We ran r2SCAN on SrZrSO6 (space group #149) and found that its formation enthalpy is -2.3 eV/atom.